Within r2SCAN ΔSCF on r2SCAN+rVV10 geometries, a surface Ta atom (bonded to 10 Ta, and to F of the adsorbate; 0.1 Å above the adsorbate-free surface's top heavy atom; one of 4 alike) beside reacted XeF2 (split into Xe (with no bond to the surface) and 2 × F (on Ta)) on clean Ta(110) (coverage 0.81 per nm²) (remark: its lab check passed, but had no case like this; other products may be lower) is found to have a Ta 4f7/2 binding energy (referenced to the Fermi level, calibrated to one measured line) of 22.20 eV, a Ta 4f7/2 binding energy shift relative to the substrate peak of 0.63 eV, an initial-state Ta 4f7/2 chemical shift referenced to the substrate signal of 0.77 eV and a final-state relaxation term in BE(Ta 4f7/2) − BE(substrate Ta 4f7/2) of -0.14 eV.

A surface Ta atom (bonded to H and 5 N; 0.6 Å below the adsorbate-free surface's top heavy atom; one of 3 alike) beside intact adsorbed trisilylamine on bare, distorted (100) surface of cubic TaN (coverage 0.65 per nm²) was studied in r2SCAN ΔSCF on r2SCAN+rVV10 geometries (remark: its lab check passed, but had no case like this; the thin slab distorts; the surface is metastable, as it has a lower form; the slab is probably too thin, so it may be 0.4 eV off; its calibration, in a metal, may not carry over; at best metastable, as a reacted form is lower; a bond of the surface opens), where its Ta 4f7/2 binding energy (referenced to the Fermi level, calibrated to one measured line) equals 23.70 eV.